Simulation summary

M'-YTaO4, under biaxial strain of -1% in the (100) plane | r2SCAN | strain energy: 2.222 meV atom⁻¹ | mean biaxial stress (tension positive): -2.944 GPa
hexagonal Hf2S in P6_3/mmc, no. 194, under biaxial strain of -0.75% in the (0001) plane | HSE06 | strain energy: 1.761 meV atom⁻¹ | mean biaxial stress (tension positive): -1.980 GPa
orthorhombic Sc6AlN7 in Immm, no. 71, under biaxial strain of +1.6% in the (001) plane | r²SCAN+rVV10 | strain energy: 8.706 meV atom⁻¹ | mean biaxial stress (tension positive): 7.798 GPa
Hf2MoSiC4 in P3m1, +2.25% uniaxial strain along [1-100] | PBEsol (remark: doubtful: the cells may differ in a second way, such as a distortion that only some of them made, so their differences needn't come from the stated change) | strain energy: 3.649 meV atom⁻¹
wurtzite ZnSe, shear strain of +3.6% between the [11-20] and [1-100] directions | BLYP | strain energy: 2.532 meV atom⁻¹ | shear stress component: 0.903 GPa
argutite (GeO2), under biaxial strain of -2.25% in the (110) plane | optB88-vdW | strain energy: 18.67 meV atom⁻¹ | mean biaxial stress (tension positive): -13.96 GPa
VWCN in P3m1, +1.6% uniaxial strain along [11-20] | PET-OMat-S (machine-learned potential) | strain energy: 4.363 meV atom⁻¹ | applied uniaxial stress (σ > 0 for tension): 9.038 GPa
chalcopyrite CdGeP2, under biaxial strain of +1% in the (001) plane | r2SCAN | strain energy: 1.347 meV atom⁻¹ | mean biaxial stress (tension positive): 0.949 GPa